First-principles data

## TaNb5N6 in C2/m, +1% equibiaxial strain in (001)
PBEsol results
remark: doubtful
total energy per atom referenced to zero strain: 4.181 meV/atom

## In3GaP4 in P-4m2, -0.8% biaxial strain in the (001) plane
MACE-MPA-0+D3(BJ) (machine-learned potential) results
total energy per atom referenced to zero strain: 0.914 meV/atom
mean in-plane normal stress in the tension-positive convention: -0.762 GPa

## In4SbAs2P in P-42m, -2% biaxial strain in the (110) plane
SevenNet-0 (machine-learned potential) results
total energy per atom referenced to zero strain: 4.640 meV/atom
mean in-plane normal stress in the tension-positive convention: -1.241 GPa

## Mg6CdZnO8 in P2/m, +0.5% biaxial strain in the (010) plane
PBEsol results
total energy per atom referenced to zero strain: 0.378 meV/atom
mean in-plane normal stress in the tension-positive convention: 1.649 GPa